Computed values

## amorphous gallium zinc oxide with an atomic Ga:Zn ratio of 5:1, Ga atom (bonded to 4 O; 3.26 Å from the defect) at interstitial H (charge -1; as H on metal; nearest metals Zn at 1.7 Å, Ga at 1.7 Å, Zn at 2.5 Å, Ga at 2.9 Å and Ga at 3.1 Å)
DFT-r2SCAN results
remark: such values missed their lab check; a learned potential made the glass; usually not the lowest form at this charge
C_Q (e²qQ/h) of ⁷¹Ga: 13.8 MHz
electric field gradient asymmetry parameter: 0.43

## RhAl(110) slab with one H atom substituted at the Rh site 4.3 Å below its Al/Rh-terminated surface, H displaced to one side of the vacant site, energy includes forming the vacancy
r2SCAN+rVV10 on rescaled rev-vdW-DF2 geometries results
remark: the same calculation in rev-vdW-DF2 missed its lab check on pure metals
replacement energy of Rh by H, with ½ H2(g) as the H source and solid Rh as the Rh reservoir: 2.89 eV

## O vacancy near the interface of orthorhombic HfO2(100) on amorphous SiO2, 5.0 Å into the amorphous SiO2 from interface 1, total charge +1, reaction: Si-H-Si → Si-Si + H on a nearby anion
r2SCAN + harmonic transition-state theory results
remark: one path at one site in one model; may include a change elsewhere in the stack; only H's modes are counted; no tunnelling; not checked against measurements
deuterium kinetic isotope effect (kH/kD) on the forward rate constant at 125 °C: 1.9
deuterium kinetic isotope effect (kH/kD) on the forward rate constant at 400 °C: 1.6

## GaN (P63mc) with Sn on 2.78% of the N sites (1.2×10²¹ cm⁻³), periodic array of neutral dopants, at the undoped r2SCAN lattice, no spin-orbit coupling
HSE06 on r2SCAN geometries results
remark: not checked against measurements
band velocity relative to the undoped band's, corrected for the dopant array's band folding, valence band, at the level one hole per dopant would reach: 0.95
retained spectral weight of the unfolded valence band at the energy corresponding to one hole per dopant: 71 %
Sn orbital weight in the valence band at EF for one hole per dopant: 0.3 %
pre-doping valence-band weight on the substituted host atom at the energy reached by one hole per dopant: 2.1 %

## bare Si0.5Ge0.5(100), with buckled dimers (p(2×2)), I atom (bonded to Si) of intact adsorbed SiH2I2, coverage 0.82 per nm²
HSE06 ΔSCF on r2SCAN+rVV10 geometries results
remark: not checked against measurements; one random arrangement of the alloy; at best metastable, as a reacted form is lower; less sure, as electrons probably drifted into a level that the hole pulls down
I 3d5/2 binding energy shift relative to I bonded to Si in gas-phase SiH2I2: -0.94 eV

## a shorted capacitor of polar (Pca21) Hf0.5Zr0.5O2 (111) between Ir(111) electrodes, 6 cation planes thick, ordered alloy, fcc Ir strained to fit the film, abrupt single-domain model, polarization counted from cubic fluorite, with 1/2 O removed and 1/2 F added for each outermost cation at its top interface, polarized away from the top interface
RPBE on r2SCAN+rVV10 geometries results
remark: not checked against measurements; includes any change in the interface's reconstruction
energy change from the stoichiometric interface (relative to O2 and F2 at 0 K, uncorrected): -0.47 eV per O replaced

## hydroxylated alpha-Al2O3 (0001) carrying 15.3 × 10¹⁴ bridging OH/cm², band of the skeletal bend at C bonded to O and Ru (mixed with the skeletal bend at Ru bonded to six C and O; the 2nd highest in wavenumber of 3 such; 2 modes per cell) at the reacting site after the step Ru(dmbd)(CO)3 → Ru(dmbd)(CO)2* + CO (dmbd = 2,3-dimethylbutadiene), 1.4 nm² supercell
r2SCAN+rVV10 results
remark: such values missed their lab check in r2SCAN+rVV10; the product may have lower forms; less sure, as it couples to atoms that were held
harmonic frequency ω of the band's lowest-frequency mode: 496 cm⁻¹
harmonic wave number of the uppermost mode in the band: 521 cm⁻¹

## orthorhombic antimony triselenide, molybdenum interstitial
DD-RSH-CAM results
remark: a lower state may be missing; less sure for a partly filled d or f shell; a charge may not be stable; an unsure finite-size correction; this method missed its lab check
(+3/+5) thermodynamic transition level above the valence band edge: 0.09 eV
(+3/+5) thermodynamic transition level below the conduction band edge: 1.29 eV

## zinc-blende indium phosphide [F-43m], interstitial indium, spin state with total moment 0 μB for defect charge +3 and 1 μB for defect charge +2
DFT-HSE06 results
remark: such values missed their lab check
Franck–Condon relaxation energy in charge state +3 after a vertical transition from charge state +2: 0.19 eV
electron–phonon coupling strength (Huang–Rhys factor) in charge state +3, from the geometry of charge state +2: 7.0
effective phonon frequency ħΩ for charge state +3 in the +3/+2 configuration coordinate diagram: 26 meV
Franck–Condon relaxation energy in charge state +2 after a vertical transition from charge state +3: 0.18 eV
electron–phonon coupling strength (Huang–Rhys factor) in charge state +2, from the geometry of charge state +3: 6.4
effective phonon frequency ħΩ for charge state +2 in the +3/+2 configuration coordinate diagram: 26 meV

## the reaction SiF3CH3* → SiF2CH3* + F* on Si-terminated Mo5Si3(110)
optB88-vdW//rev-vdW-DF2 results
remark: the same calculation in rev-vdW-DF2 missed its lab check
activation energy from the adsorbed reactant: 1.01 eV
transition-state energy referenced to the vapour-phase reactant: 0.61 eV

## ordered Ga0.25Al0.75P [P-43m], platinum-for-aluminum substitution, alloy with an ordered atomic arrangement
DD-RSH-CAM results
minimum stable charge state: -2 e

## cobalt [P63/mmc], constant hydrostatic P = −2 GPa, tension ∥ [0001], other σij relaxed, σ and ε referenced to the state under P alone
DFT-PBEsol results
remark: past the first instability in PBEsol
dilatation at 27.5% applied strain in tension: 19.4 %
dilatation at 30% applied strain in tension: 21.3 %
dilatation at 32.5% applied strain in tension: 23.3 %